Calculations on Y3GaSe2 (space group Immm, no. 71) ((001) biaxial strain, ε = +2%) with MS-B86bl yield a calculated band gap of 0.00 eV.

With PET-MAD-S 1.6 (machine-learned potential), we obtain for TlSe-type InGaTe2 (space group I4/mcm) (-2% biaxial strain in the (110) plane) (remark: without LO-TO splitting) a top optical phonon of 233 cm-1.